{"formula": "CaSrTi2O6", "sg": "Amm2", "case": "-2% biaxial strain in the (001) plane", "xc": "DFT-PBEsol", "hole effective mass (harmonic mean over directions) [m_0]": 1.248, "strain-induced change in total energy [meV/atom]": 10.81, "average of the two in-plane principal stresses (tension taken as positive) [GPa]": -7.615}
{"formula": "ZrSnSSe3", "sg": "P3m1, trigonal", "xc": "PBE+D3(BJ)", "V/N [Å³ per atom]": 24.4}
{"formula": "VSn3S6Se2", "sg": "P2/m, monoclinic", "case": "ε_biax = +1.6% in the (001) plane, all other strains zero", "xc": "PBE+D3(BJ)", "average nearest-neighbour interatomic distance [Å]": 2.537, "minimum first-shell distance around V [Å]": 2.436, "longest V–X distance (X = first-shell neighbor) [Å]": 2.508}
{"formula": "ZrPCl", "sg": "P-4m2, tetragonal", "xc": "DFT (LDA)", "conduction-band effective mass [m_0]": 0.17}